Simulation summary

r2SCAN meta-GGA gives Hf2AuAl in P4/mmm a g(E_F) of 0.76 per eV per atom.

r2SCAN meta-GGA predicts that Ba2CoCuN in P4/mmm has a g(E_F) of 0.46 per eV per atom.

r2SCAN meta-GGA predicts that zinc scandium selenide (ZnSc₆Se₅) in C2/m has a g(E_F) of 0.37 per eV per atom.

r2SCAN meta-GGA predicts that the Er-Rh-In compound ErRhIn in P6̄2m has a g(E_F) of 0.57 per eV per atom.

r2SCAN meta-GGA gives the Ag-Ga-Al compound Ag₂Ga₅Al₄ in C2/m a g(E_F) of 0.33 per eV per atom.

r2SCAN meta-GGA gives the Cu-Au-Ga compound Cu₃Au₈Ga₂ in P2/m a g(E_F) of 0.36 per eV per atom.

r2SCAN meta-GGA predicts that the Ca-Zn-Ga compound Ca₄ZnGa in P4/mmm has a g(E_F) of 0.70 per eV per atom.

r2SCAN meta-GGA predicts that lanthanum iron germanide (La₁₁Fe₄Ge₆) in C2/m has a g(E_F) of 0.43 per eV per atom.

r2SCAN meta-GGA predicts that barium palladium silicide (Ba₄Pd₃Si) in Pmm2 has a g(E_F) of 0.50 per eV per atom.

r2SCAN meta-GGA gives the Mg-Pt-In compound Mg₂Pt₃In₂ in R3̄m a g(E_F) of 0.23 per eV per atom.

r2SCAN meta-GGA gives the Ba-Pt-Sn compound BaPtSn₄ in Cmcm a g(E_F) of 0.46 per eV per atom.

r2SCAN meta-GGA gives La2Rh4GeSb3 in P-4m2 a g(E_F) of 0.50 per eV per atom.

r2SCAN meta-GGA predicts that the Ti-Ta-Al compound Ti₉Ta₄Al₁₁ in Cmmm has a g(E_F) of 0.53 per eV per atom.

r2SCAN meta-GGA gives the Ca-Cu-Zn-Ga compound Ca₂Cu₃ZnGa₄ in P4̄m2 a g(E_F) of 0.39 per eV per atom.

r2SCAN meta-GGA predicts that niobium vanadium boride (Nb₃V₃B₄) in Amm2 has a g(E_F) of 0.33 per eV per atom.

r2SCAN meta-GGA gives the Ba-Cu-Sn compound BaCu₉Sn₄ in I4/mcm a g(E_F) of 0.18 per eV per atom.

r2SCAN meta-GGA predicts that the Zr-Ni-Al compound Zr₄Ni₂Al₅ in P2/m has a g(E_F) of 0.47 per eV per atom.

r2SCAN meta-GGA predicts that Ni2CuZn4 in I4/mmm has a g(E_F) of 0.35 per eV per atom.

r2SCAN meta-GGA gives the Mg-Au-Zn compound MgAuZn₄ in Cmcm a g(E_F) of 0.30 per eV per atom.

r2SCAN meta-GGA predicts that YGe3 in Cmcm has a g(E_F) of 0.30 per eV per atom.

r2SCAN meta-GGA predicts that yttrium palladium platinum silicide (YPdPtSi₂) in P4/nmm has a g(E_F) of 0.42 per eV per atom.

r2SCAN meta-GGA gives the W-Co-Ir compound WCo₂Ir in Ama2 a g(E_F) of 0.61 per eV per atom.

r2SCAN meta-GGA gives zirconium tin nitride (Zr₆SnN) in R3̄ a g(E_F) of 0.51 per eV per atom.

r2SCAN meta-GGA gives La₅Si₂As in I4/mcm a g(E_F) of 0.67 per eV per atom.

r2SCAN meta-GGA gives TiMn12 in P-4m2 a g(E_F) of 0.44 per eV per atom.

r2SCAN meta-GGA predicts that ordered CaMg₁.₅Cd₀.₅ in P6₃/mmc has a g(E_F) of 0.53 per eV per atom.

r2SCAN meta-GGA predicts that the Sc-Ru-Zn compound Sc₈Ru₂Zn in Imm2 has a g(E_F) of 0.87 per eV per atom.

r2SCAN meta-GGA predicts that epsilon carbide (Fe₃C) has a g(E_F) of 0.57 per eV per atom.

r2SCAN+rVV10 predicts that silver cadmium bromide (AgCd₃Br₈) in C2/m has a g(E_F) of 0.14 per eV per atom.

r2SCAN meta-GGA gives Y3Co4B4N3 in I4/mmm a g(E_F) of 0.22 per eV per atom.

r2SCAN meta-GGA predicts that lanthanum cerium yttrium nitride (LaCe₃Y₂N₆) in C2/m has a g(E_F) of 0.54 per eV per atom.

r2SCAN meta-GGA predicts that the Y-Pt-Ag compound Y₄PtAg₃ in P4/mmm has a g(E_F) of 0.62 per eV per atom.